Mg at the Σ5 (210)[001] symmetric tilt grain boundary of Al (fcc), with 1.12 solute atoms per square nanometre
functional: r2SCAN meta-GGA
remark: this method missed its lab check
segregation energy from its most stable site in bulk Al (negative if bound) (most stable site): -0.41 eV